Relaxed structures from a DFT study of CoCp2 adsorbed on Si(111), with one CH3 on each top Si atom

They can include metastable forms and reference structures, such as a clean host or a free molecule. Learned potentials proposed many of the starting structures, and made any amorphous part.

A slab (C19CoH46Si54, net moment 1 μB), relaxed in r2SCAN+rVV10 with the first 27 atoms held:
120
Lattice="11.531 0 0 -5.7655 9.9862 0 0 0 32" pbc="T T F"
H 1.919 1.111 5
H 5.762 1.111 5
H 9.606 1.111 5
H -0.003 4.44 5
H 3.841 4.44 5
H 7.684 4.44 5
H -1.925 7.769 5
H 1.919 7.769 5
H 5.762 7.769 5
Si 1.922 1.11 6.495
Si 5.766 1.11 6.495
Si 9.609 1.11 6.495
Si 0 4.438 6.495
Si 3.844 4.438 6.495
Si 7.687 4.438 6.495
Si -1.922 7.767 6.495
Si 1.922 7.767 6.495
Si 5.766 7.767 6.495
Si 0 0 7.28
Si 3.844 0 7.28
Si 7.687 0 7.28
Si -1.922 3.329 7.28
Si 1.922 3.329 7.28
Si 5.766 3.329 7.28
Si -3.844 6.657 7.28
Si 0 6.657 7.28
Si 3.844 6.657 7.28
Si 0 0 9.629
Si 3.844 -0.001 9.628
Si 7.687 0.001 9.629
Si -1.922 3.329 9.629
Si 1.921 3.329 9.628
Si 5.766 3.329 9.628
Si -3.844 6.657 9.629
Si -0.002 6.658 9.628
Si 3.843 6.658 9.629
Si 0 2.219 10.415
Si 3.844 2.218 10.41
Si 7.688 2.219 10.415
Si -1.922 5.548 10.417
Si 1.92 5.549 10.411
Si 5.766 5.548 10.413
Si -3.843 8.876 10.414
Si 0 8.877 10.415
Si 3.845 8.877 10.414
Si -0.001 2.219 12.765
Si 3.843 2.216 12.758
Si 7.687 2.219 12.765
Si -1.923 5.546 12.768
Si 1.918 5.548 12.759
Si 5.767 5.547 12.762
Si -3.843 8.873 12.764
Si -0.003 8.876 12.766
Si 3.843 8.878 12.764
Si 3.842 4.437 13.541
Si 1.922 1.107 13.55
Si 5.765 1.11 13.554
Si 9.609 1.109 13.557
Si 0 4.437 13.558
Si 7.687 4.437 13.559
Si -1.921 7.765 13.559
Si 1.922 7.767 13.55
Si 5.765 7.766 13.553
C 3.829 4.435 15.444
C 1.936 1.118 15.457
C 5.77 1.124 15.462
C 9.613 1.109 15.463
C 0.003 4.436 15.464
C 7.678 4.438 15.465
C -1.91 7.772 15.465
C 1.941 7.762 15.456
C 5.783 7.763 15.459
H 2.364 2.051 15.826
H 6.199 2.056 15.834
H 4.438 3.623 15.845
H 2.814 4.31 15.825
H 6.662 4.33 15.849
H 4.22 5.372 15.843
H 2.588 6.963 15.824
H 6.419 6.959 15.834
H -1.5 8.708 15.849
H 2.321 8.707 15.848
H 6.171 8.706 15.849
H 2.534 0.294 15.85
H 6.365 0.299 15.859
H 10.225 0.294 15.852
H 0.926 1.026 15.861
H 4.758 1.032 15.86
H 8.603 0.988 15.857
H 10.014 2.046 15.854
H 0.607 3.616 15.856
H 8.275 3.616 15.864
H -1.008 4.323 15.858
H 0.411 5.369 15.857
H 8.087 5.369 15.862
H -1.302 6.954 15.856
H 0.941 7.604 15.864
H 4.779 7.62 15.865
H -2.919 7.658 15.865
H 2.186 5.765 17.774
H 5.575 5.753 17.782
H 2.217 3.067 17.941
H 5.536 3.057 17.962
C 2.164 5.189 18.686
C 5.583 5.183 18.698
C 2.189 3.75 18.777
C 5.556 3.744 18.796
Co 3.867 4.522 19.702
C 2.143 5.704 19.993
C 5.589 5.706 20.002
C 2.128 3.384 20.141
C 5.6 3.385 20.163
H 2.159 6.746 20.272
H 5.57 6.749 20.275
H 2.144 2.38 20.537
H 5.581 2.384 20.563
C 2.197 4.589 20.896
C 5.525 4.595 20.91
H 2.224 4.657 21.974
H 5.487 4.669 21.987

A slab (C19CoH46Si54, net moment 1 μB), relaxed in r2SCAN+rVV10 with the first 27 atoms held:
120
Lattice="11.531 0 0 -5.7655 9.9862 0 0 0 32" pbc="T T F"
H 1.919 1.111 5
H 5.762 1.111 5
H 9.606 1.111 5
H -0.003 4.44 5
H 3.841 4.44 5
H 7.684 4.44 5
H -1.925 7.769 5
H 1.919 7.769 5
H 5.762 7.769 5
Si 1.922 1.11 6.495
Si 5.766 1.11 6.495
Si 9.609 1.11 6.495
Si 0 4.438 6.495
Si 3.844 4.438 6.495
Si 7.687 4.438 6.495
Si -1.922 7.767 6.495
Si 1.922 7.767 6.495
Si 5.766 7.767 6.495
Si 0 0 7.28
Si 3.844 0 7.28
Si 7.687 0 7.28
Si -1.922 3.329 7.28
Si 1.922 3.329 7.28
Si 5.766 3.329 7.28
Si -3.844 6.657 7.28
Si 0 6.657 7.28
Si 3.844 6.657 7.28
Si 0.001 0.001 9.629
Si 3.843 0 9.629
Si 7.687 0.001 9.63
Si -1.922 3.329 9.629
Si 1.922 3.329 9.629
Si 5.766 3.329 9.63
Si -3.844 6.659 9.629
Si 0 6.659 9.629
Si 3.845 6.659 9.628
Si 0.001 2.219 10.415
Si 3.844 2.219 10.415
Si 7.688 2.22 10.416
Si -1.922 5.549 10.413
Si 1.924 5.549 10.411
Si 5.766 5.549 10.415
Si -3.843 8.877 10.418
Si 0 8.877 10.415
Si 3.845 8.878 10.415
Si 0 2.22 12.765
Si 3.845 2.218 12.766
Si 7.688 2.218 12.766
Si -1.922 5.549 12.762
Si 5.769 5.55 12.765
Si 1.926 5.55 12.76
Si -3.842 8.877 12.77
Si 0.001 8.876 12.766
Si 3.847 8.879 12.766
Si 0.004 4.442 13.545
Si 1.922 1.111 13.559
Si 5.767 1.109 13.559
Si 9.61 1.11 13.559
Si 3.848 4.438 13.55
Si 7.69 4.438 13.555
Si -1.919 7.766 13.56
Si 1.926 7.768 13.553
Si 5.767 7.767 13.56
C 0.009 4.444 15.448
C 1.917 1.109 15.467
C 5.766 1.11 15.466
C 9.608 1.115 15.465
C 3.84 4.43 15.456
C 7.695 4.443 15.462
C -1.918 7.761 15.468
C 1.917 7.765 15.458
C 5.764 7.764 15.466
H 4.469 3.63 15.849
H 0.659 3.659 15.837
H -0.994 4.273 15.843
H 2.826 4.272 15.827
H 0.364 5.397 15.845
H 8.117 5.375 15.845
H 0.901 7.647 15.837
H 2.521 0.289 15.859
H 6.37 0.29 15.858
H 10.225 0.307 15.863
H 0.901 0.992 15.851
H 4.753 0.997 15.855
H 8.598 0.988 15.858
H 2.321 2.043 15.862
H 6.175 2.043 15.857
H 9.998 2.058 15.853
H 8.291 3.616 15.852
H 6.684 4.344 15.859
H 4.204 5.377 15.859
H -1.329 6.927 15.855
H 2.52 6.947 15.856
H 6.368 6.944 15.857
H -2.933 7.663 15.859
H 4.75 7.65 15.856
H -1.494 8.686 15.862
H 2.317 8.698 15.859
H 6.17 8.698 15.859
H 2.039 5.231 17.763
H -0.105 2.637 17.869
H -2.13 4.419 17.963
H 0.082 7.058 18.077
C 1.654 5.606 18.698
C -0.569 3.036 18.758
C -1.64 3.954 18.804
C 0.64 6.569 18.86
Co 0.084 4.734 19.758
C 2.096 5.19 20.008
C -0.201 2.701 20.111
C -1.867 4.262 20.181
H 2.865 4.459 20.204
C 0.401 6.696 20.267
H 0.584 2.016 20.393
H -2.593 4.969 20.553
H -0.343 7.334 20.722
C -1.035 3.421 20.987
C 1.364 5.911 20.973
H 1.445 5.815 22.044
H -0.994 3.414 22.065

A slab (C19CoH46Si54, net moment 1 μB), relaxed in r2SCAN+rVV10 with the first 27 atoms held:
120
Lattice="11.531 0 0 -5.7655 9.9862 0 0 0 32" pbc="T T F"
H 1.919 1.111 5
H 5.762 1.111 5
H 9.606 1.111 5
H -0.003 4.44 5
H 3.841 4.44 5
H 7.684 4.44 5
H -1.925 7.769 5
H 1.919 7.769 5
H 5.762 7.769 5
Si 1.922 1.11 6.495
Si 5.766 1.11 6.495
Si 9.609 1.11 6.495
Si 0 4.438 6.495
Si 3.844 4.438 6.495
Si 7.687 4.438 6.495
Si -1.922 7.767 6.495
Si 1.922 7.767 6.495
Si 5.766 7.767 6.495
Si 0 0 7.28
Si 3.844 0 7.28
Si 7.687 0 7.28
Si -1.922 3.329 7.28
Si 1.922 3.329 7.28
Si 5.766 3.329 7.28
Si -3.844 6.657 7.28
Si 0 6.657 7.28
Si 3.844 6.657 7.28
Si 0 0.001 9.629
Si 3.844 0 9.628
Si 7.686 0.001 9.629
Si -1.922 3.329 9.63
Si 1.922 3.329 9.629
Si 5.765 3.328 9.629
Si -3.843 6.658 9.629
Si -0.001 6.658 9.629
Si 3.843 6.658 9.629
Si 0.001 2.219 10.415
Si 3.844 2.218 10.414
Si 7.687 2.219 10.415
Si -1.921 5.548 10.416
Si 1.921 5.549 10.413
Si 5.766 5.548 10.411
Si -3.842 8.877 10.414
Si 0 8.877 10.416
Si 3.844 8.877 10.412
Si 0 2.218 12.766
Si 3.842 2.213 12.764
Si 7.686 2.218 12.765
Si -1.921 5.547 12.767
Si 1.922 5.545 12.763
Si 5.766 5.543 12.759
Si -3.845 8.875 12.764
Si -0.001 8.876 12.767
Si 3.841 8.877 12.761
Si 3.845 4.433 13.546
Si 5.762 7.763 13.546
Si 1.92 1.106 13.56
Si 5.765 1.108 13.559
Si 9.609 1.11 13.555
Si 0.002 4.436 13.558
Si 7.688 4.437 13.554
Si -1.923 7.766 13.557
Si 1.922 7.765 13.553
C 3.847 4.452 15.45
C 5.776 7.78 15.449
C 1.925 1.108 15.467
C 5.764 1.113 15.465
C 9.616 1.115 15.46
C 0.01 4.441 15.465
C 7.681 4.44 15.46
C -1.914 7.769 15.464
C 1.936 7.781 15.459
H 10.239 0.308 15.85
H 10.01 2.055 15.849
H 2.835 4.338 15.843
H 6.668 4.305 15.844
H 4.249 5.395 15.823
H 6.427 6.999 15.846
H 2.308 8.739 15.828
H 6.144 8.741 15.815
H 2.523 0.282 15.855
H 6.369 0.294 15.859
H 0.913 1.007 15.864
H 4.751 0.999 15.856
H 8.608 0.985 15.859
H 2.345 2.037 15.856
H 6.17 2.047 15.856
H 0.612 3.618 15.856
H 4.456 3.645 15.861
H 8.299 3.634 15.858
H -1.001 4.334 15.862
H 0.425 5.374 15.85
H 8.068 5.384 15.851
H -1.308 6.948 15.852
H 2.582 6.995 15.854
H 0.934 7.632 15.865
H 4.779 7.625 15.866
H -2.924 7.659 15.862
H -1.501 8.703 15.85
H 5.884 5.521 17.841
H 3.691 8.995 17.781
H 3.197 5.697 18.029
H -5.168 8.963 18.129
C 5.303 5.527 18.75
C 4.216 9.002 18.724
C 3.894 5.644 18.852
C 5.614 9.002 18.904
Co 4.719 7.29 19.783
C 3.59 9.022 20.024
C 5.816 5.573 20.074
C 3.531 5.625 20.245
H 2.526 9.034 20.206
H 6.861 5.56 20.346
C 5.855 8.918 20.31
H 2.526 5.684 20.633
H -4.705 8.855 20.777
C 4.715 5.566 20.999
C 4.605 9.018 21.001
H 4.794 5.579 22.075
H 4.466 8.998 22.07

A slab (C19CoH46Si54, net moment 1 μB), relaxed in r2SCAN+rVV10 with the first 27 atoms held:
120
Lattice="11.531 0 0 -5.7655 9.9862 0 0 0 32" pbc="T T F"
H 1.919 1.111 5
H 5.762 1.111 5
H 9.606 1.111 5
H -0.003 4.44 5
H 3.841 4.44 5
H 7.684 4.44 5
H -1.925 7.769 5
H 1.919 7.769 5
H 5.762 7.769 5
Si 1.922 1.11 6.495
Si 5.766 1.11 6.495
Si 9.609 1.11 6.495
Si 0 4.438 6.495
Si 3.844 4.438 6.495
Si 7.687 4.438 6.495
Si -1.922 7.767 6.495
Si 1.922 7.767 6.495
Si 5.766 7.767 6.495
Si 0 0 7.28
Si 3.844 0 7.28
Si 7.687 0 7.28
Si -1.922 3.329 7.28
Si 1.922 3.329 7.28
Si 5.766 3.329 7.28
Si -3.844 6.657 7.28
Si 0 6.657 7.28
Si 3.844 6.657 7.28
Si 3.843 0 9.63
Si 7.686 0 9.629
Si 11.53 0 9.629
Si -1.923 3.329 9.629
Si 1.921 3.328 9.629
Si 5.764 3.329 9.629
Si 0 6.658 9.629
Si 3.843 6.657 9.628
Si 7.686 6.658 9.629
Si 0 2.219 10.415
Si 3.843 2.219 10.417
Si 7.686 2.219 10.413
Si -1.922 5.549 10.413
Si 1.922 5.547 10.415
Si 5.765 5.548 10.415
Si -3.844 8.876 10.416
Si -0.001 8.876 10.417
Si 3.843 8.875 10.414
Si 0 2.217 12.765
Si 3.843 2.219 12.768
Si 7.685 2.217 12.763
Si -1.923 5.547 12.762
Si 1.921 5.545 12.765
Si 5.762 5.546 12.765
Si -3.845 8.875 12.767
Si -0.001 8.874 12.768
Si 3.842 8.871 12.764
Si 9.608 1.105 13.546
Si 7.687 4.437 13.55
Si 1.923 1.108 13.557
Si 5.765 1.107 13.558
Si -0.002 4.436 13.552
Si 3.843 4.436 13.562
Si -1.923 7.765 13.558
Si 1.92 7.763 13.558
Si 5.765 7.765 13.558
C 1.917 1.107 15.463
C 5.768 1.115 15.465
C 9.59 1.107 15.451
C 0.005 4.442 15.457
C 3.85 4.439 15.468
C 7.7 4.453 15.454
C -1.925 7.766 15.466
C 1.919 7.759 15.465
C 5.76 7.769 15.465
H 8.581 0.92 15.822
H 0.904 0.971 15.845
H 9.917 2.07 15.845
H 0.637 3.643 15.85
H 8.343 3.665 15.85
H 0.391 5.389 15.84
H 8.078 5.407 15.826
H 2.534 0.298 15.857
H 6.378 0.3 15.86
H 10.244 0.333 15.858
H 4.758 0.999 15.861
H 2.303 2.047 15.861
H 6.17 2.054 15.85
H 4.46 3.623 15.86
H -1.001 4.301 15.859
H 2.84 4.323 15.866
H 6.699 4.305 15.863
H 4.256 5.375 15.855
H -1.331 6.939 15.858
H 2.514 6.931 15.855
H 6.358 6.946 15.86
H -2.939 7.667 15.855
H 0.904 7.654 15.853
H 4.745 7.662 15.852
H -1.506 8.696 15.855
H 2.335 8.687 15.86
H 6.172 8.701 15.854
H 7.87 2.142 17.715
H -0.227 2.174 17.719
H 7.866 4.761 18.334
H -0.253 4.786 18.361
C -0.226 2.592 18.713
C 7.853 2.569 18.705
C 7.853 3.936 19.03
C -0.242 3.956 19.05
Co 9.572 3.03 19.827
C -0.283 1.84 19.939
C 7.903 1.828 19.937
H -0.307 0.762 20.009
H 7.935 0.751 20.016
C 7.896 4.044 20.465
C -0.296 4.051 20.486
C -0.232 2.744 21.032
C 7.837 2.741 21.022
H -0.336 4.972 21.049
H 7.921 4.97 21.021
H -0.258 2.486 22.078
H 7.856 2.491 22.07

A slab (C19CoH46Si54, net moment 1 μB), relaxed in r2SCAN+rVV10 with the first 27 atoms held:
120
Lattice="11.531 0 0 -5.7655 9.9862 0 0 0 32" pbc="T T F"
H 1.919 1.111 5
H 5.762 1.111 5
H 9.606 1.111 5
H -0.003 4.44 5
H 3.841 4.44 5
H 7.684 4.44 5
H -1.925 7.769 5
H 1.919 7.769 5
H 5.762 7.769 5
Si 1.922 1.11 6.495
Si 5.766 1.11 6.495
Si 9.609 1.11 6.495
Si 0 4.438 6.495
Si 3.844 4.438 6.495
Si 7.687 4.438 6.495
Si -1.922 7.767 6.495
Si 1.922 7.767 6.495
Si 5.766 7.767 6.495
Si 0 0 7.28
Si 3.844 0 7.28
Si 7.687 0 7.28
Si -1.922 3.329 7.28
Si 1.922 3.329 7.28
Si 5.766 3.329 7.28
Si -3.844 6.657 7.28
Si 0 6.657 7.28
Si 3.844 6.657 7.28
Si -0.002 0.002 9.628
Si 3.843 0.001 9.628
Si 7.687 0.001 9.628
Si -1.922 3.328 9.628
Si 1.921 3.329 9.63
Si 5.765 3.329 9.63
Si -3.844 6.658 9.629
Si 0 6.657 9.628
Si 3.843 6.658 9.63
Si 0.001 2.22 10.418
Si 3.844 2.219 10.415
Si 7.688 2.219 10.415
Si -1.922 5.546 10.41
Si 1.922 5.548 10.415
Si 5.766 5.548 10.415
Si -3.846 8.878 10.41
Si 0.001 8.877 10.411
Si 3.844 8.877 10.415
Si 0.001 2.22 12.77
Si 3.843 2.219 12.766
Si 7.686 2.219 12.766
Si -1.922 5.546 12.758
Si 1.921 5.549 12.766
Si 5.766 5.547 12.766
Si -3.844 8.877 12.758
Si 0 8.877 12.758
Si 3.844 8.876 12.765
Si -1.922 7.765 13.54
Si 1.923 1.106 13.558
Si 5.765 1.108 13.554
Si 9.61 1.109 13.556
Si -0.001 4.441 13.559
Si 3.843 4.438 13.555
Si 7.69 4.439 13.556
Si 1.921 7.769 13.553
Si 5.768 7.767 13.555
C -1.929 7.761 15.436
C 1.93 1.102 15.466
C 5.769 1.099 15.46
C 9.61 1.108 15.463
C -0.005 4.449 15.466
C 3.845 4.439 15.463
C 7.694 4.44 15.464
C 1.917 7.77 15.459
C 5.771 7.768 15.462
H 6.38 0.278 15.84
H -1.321 6.949 15.836
H -2.942 7.638 15.825
H 0.903 7.665 15.85
H -1.534 8.693 15.843
H 2.536 0.28 15.855
H 10.215 0.287 15.852
H 0.918 0.99 15.858
H 4.76 0.969 15.856
H 8.597 0.994 15.853
H 2.34 2.036 15.855
H 6.172 2.033 15.856
H 10.018 2.042 15.854
H 0.612 3.64 15.861
H 4.452 3.62 15.852
H 8.295 3.615 15.851
H -1.018 4.321 15.854
H 2.832 4.322 15.853
H 6.681 4.332 15.856
H 0.382 5.393 15.856
H 4.25 5.375 15.852
H 8.11 5.372 15.854
H 2.515 6.945 15.851
H 6.375 6.947 15.851
H 4.758 7.657 15.853
H 2.331 8.701 15.85
H 6.183 8.701 15.851
H 0.684 9.548 18.404
H 0.897 6.864 18.498
C -0.139 8.858 18.525
H 3.846 0.219 18.615
C -0.024 7.423 18.562
C -1.511 9.207 18.613
C -1.312 6.895 18.752
C -2.227 8.001 18.846
H -1.569 5.852 18.861
H -3.291 7.92 19.008
Co -0.83 8.183 20.344
H 1.032 9.828 21.665
H 1.375 7.161 21.829
C 0.249 9.107 21.839
C 0.436 7.681 21.938
H 4.19 0.39 22.044
C -0.824 7.096 22.147
C -1.119 9.4 22.061
H -1.038 6.041 22.223
C -1.797 8.155 22.158
H -2.862 8.023 22.276

A slab (C19CoH46Si54, net moment 1 μB), relaxed in r2SCAN+rVV10 with the first 27 atoms held:
120
Lattice="11.531 0 0 -5.7655 9.9862 0 0 0 32" pbc="T T F"
H 1.919 1.111 5
H 5.762 1.111 5
H 9.606 1.111 5
H -0.003 4.44 5
H 3.841 4.44 5
H 7.684 4.44 5
H -1.925 7.769 5
H 1.919 7.769 5
H 5.762 7.769 5
Si 1.922 1.11 6.495
Si 5.766 1.11 6.495
Si 9.609 1.11 6.495
Si 0 4.438 6.495
Si 3.844 4.438 6.495
Si 7.687 4.438 6.495
Si -1.922 7.767 6.495
Si 1.922 7.767 6.495
Si 5.766 7.767 6.495
Si 0 0 7.28
Si 3.844 0 7.28
Si 7.687 0 7.28
Si -1.922 3.329 7.28
Si 1.922 3.329 7.28
Si 5.766 3.329 7.28
Si -3.844 6.657 7.28
Si 0 6.657 7.28
Si 3.844 6.657 7.28
Si 0 0.001 9.63
Si 3.843 0 9.628
Si 7.687 0 9.63
Si -1.922 3.329 9.63
Si 1.921 3.329 9.628
Si 5.765 3.329 9.629
Si -3.843 6.659 9.629
Si -0.003 6.658 9.628
Si 3.843 6.658 9.629
Si 0 2.219 10.416
Si 3.843 2.218 10.411
Si 7.688 2.22 10.415
Si -1.922 5.547 10.418
Si 1.919 5.549 10.41
Si 5.767 5.549 10.411
Si -3.844 8.877 10.416
Si 0 8.876 10.414
Si 3.844 8.877 10.415
Si 0.001 2.218 12.767
Si 3.843 2.218 12.758
Si 7.687 2.219 12.765
Si -1.923 5.545 12.769
Si 1.92 5.547 12.757
Si 5.766 5.548 12.759
Si -3.845 8.877 12.768
Si 0 8.875 12.764
Si 3.844 8.875 12.766
Si 3.844 4.439 13.54
Si 1.925 1.111 13.559
Si 5.765 1.109 13.55
Si 9.609 1.109 13.555
Si 0.003 4.438 13.557
Si 7.684 4.437 13.56
Si -1.922 7.766 13.556
Si 1.922 7.764 13.555
Si 5.766 7.764 13.557
C 3.836 4.454 15.436
C 1.932 1.116 15.466
C 5.759 1.116 15.455
C 9.61 1.111 15.463
C 0.01 4.438 15.464
C 7.679 4.436 15.467
C -1.92 7.768 15.463
C 1.922 7.764 15.462
C 5.766 7.763 15.465
H 4.745 0.995 15.84
H 6.146 2.06 15.843
H 2.825 4.337 15.828
H 4.235 5.393 15.823
H 2.528 0.288 15.854
H 6.373 0.306 15.854
H 10.217 0.293 15.854
H 0.919 1.014 15.86
H 8.597 0.996 15.852
H 2.356 2.044 15.858
H 10.016 2.047 15.851
H 0.626 3.624 15.852
H 4.442 3.647 15.853
H 8.285 3.616 15.856
H -1.001 4.315 15.858
H 6.667 4.323 15.86
H 0.412 5.376 15.852
H 8.089 5.37 15.857
H -1.314 6.949 15.854
H 2.525 6.943 15.853
H 6.366 6.938 15.854
H -2.933 7.653 15.854
H 0.908 7.653 15.851
H 4.753 7.654 15.855
H -1.513 8.704 15.851
H 2.331 8.699 15.851
H 6.179 8.695 15.854
H 4.06 1.318 18.426
C 4.146 2.389 18.527
H 6.373 2.699 18.473
C 5.385 3.128 18.545
C 3.075 3.306 18.628
H 2.024 3.065 18.654
C 5.076 4.493 18.695
C 3.651 4.596 18.827
H 5.781 5.306 18.774
H 3.101 5.513 18.981
Co 4.335 3.382 20.332
H 4.113 0.932 21.719
H 6.475 2.226 21.792
C 4.24 1.994 21.867
C 5.506 2.685 21.91
H 2.15 2.736 22.079
C 3.21 2.935 22.074
C 5.25 4.053 22.116
C 3.826 4.221 22.135
H 5.982 4.844 22.165
H 3.308 5.162 22.241

A slab (C19CoH46Si54, net moment 1 μB), relaxed in r2SCAN+rVV10 with the first 27 atoms held:
120
Lattice="11.531 0 0 -5.7655 9.9862 0 0 0 32" pbc="T T F"
H 1.919 1.111 5
H 5.762 1.111 5
H 9.606 1.111 5
H -0.003 4.44 5
H 3.841 4.44 5
H 7.684 4.44 5
H -1.925 7.769 5
H 1.919 7.769 5
H 5.762 7.769 5
Si 1.922 1.11 6.495
Si 5.766 1.11 6.495
Si 9.609 1.11 6.495
Si 0 4.438 6.495
Si 3.844 4.438 6.495
Si 7.687 4.438 6.495
Si -1.922 7.767 6.495
Si 1.922 7.767 6.495
Si 5.766 7.767 6.495
Si 0 0 7.28
Si 3.844 0 7.28
Si 7.687 0 7.28
Si -1.922 3.329 7.28
Si 1.922 3.329 7.28
Si 5.766 3.329 7.28
Si -3.844 6.657 7.28
Si 0 6.657 7.28
Si 3.844 6.657 7.28
Si 3.843 0.001 9.629
Si 7.686 0 9.629
Si 11.529 0 9.629
Si 1.921 3.33 9.629
Si 5.765 3.33 9.629
Si 9.607 3.329 9.629
Si -0.001 6.657 9.629
Si 3.843 6.657 9.629
Si 7.686 6.657 9.629
Si -0.002 2.22 10.411
Si 3.844 2.22 10.412
Si 7.686 2.219 10.415
Si -1.923 5.548 10.415
Si 1.921 5.548 10.416
Si 5.765 5.548 10.418
Si -3.844 8.876 10.413
Si -0.001 8.876 10.415
Si 3.842 8.876 10.414
Si -0.003 2.22 12.759
Si 3.844 2.221 12.761
Si 7.685 2.221 12.765
Si -1.925 5.547 12.766
Si 1.921 5.547 12.767
Si 5.763 5.548 12.769
Si -3.846 8.875 12.762
Si 0 8.875 12.765
Si 3.842 8.876 12.764
Si 1.921 1.11 13.543
Si 5.764 1.108 13.552
Si 9.608 1.109 13.552
Si -0.002 4.438 13.554
Si 3.842 4.437 13.561
Si 7.685 4.438 13.56
Si -1.923 7.767 13.554
Si 1.921 7.766 13.558
Si 5.764 7.767 13.558
C 1.926 1.123 15.447
C 5.754 1.1 15.459
C 9.614 1.1 15.459
C 0.002 4.424 15.462
C 3.841 4.436 15.467
C 7.686 4.431 15.466
C -1.931 7.761 15.461
C 1.921 7.767 15.464
C 5.768 7.781 15.463
H 2.547 0.318 15.844
H 10.2 0.258 15.832
H 4.739 0.95 15.831
H 0.919 0.996 15.847
H 2.32 2.066 15.827
H 0.599 3.589 15.834
H -2.945 7.619 15.839
H 6.169 8.723 15.842
H 6.377 0.296 15.853
H 8.602 1.006 15.855
H 6.125 2.045 15.861
H 10.048 2.02 15.857
H 4.441 3.614 15.861
H 8.293 3.61 15.852
H -1.01 4.316 15.856
H 2.829 4.326 15.859
H 6.674 4.314 15.858
H 0.425 5.347 15.863
H 4.252 5.367 15.861
H 8.091 5.363 15.863
H -1.311 6.953 15.853
H 2.531 6.951 15.857
H 6.381 6.972 15.864
H 0.908 7.648 15.854
H 4.759 7.665 15.863
H -1.549 8.703 15.86
H 2.323 8.703 15.856
H 3.837 1.76 17.843
H -3.749 8.933 17.797
H -0.235 0.44 17.898
H 1.585 3.247 17.994
C 0.294 0.038 18.748
C -4.268 9.229 18.695
C 3.353 2.077 18.755
C 2.153 2.875 18.834
Co 1.853 1.014 19.722
C -3.896 8.9 20.015
C -0.067 0.202 20.1
C 3.791 1.802 20.066
C 1.848 3.076 20.194
H 4.648 1.209 20.345
H -3.029 8.334 20.314
H 10.628 0.77 20.476
H 0.995 3.607 20.588
C -4.811 9.568 20.887
C 2.812 2.342 20.956
H 2.831 2.262 22.033
H -4.774 9.552 21.966
